{"compound": "ScZr2TiCo2", "space_group": "Ibam, no. 72", "method": "DFT-r2SCAN", "CIE L*": 78, "a* coordinate in CIELAB color space": 1, "CIELAB yellow-blue coordinate b*": 1, "CIELAB chroma": 1}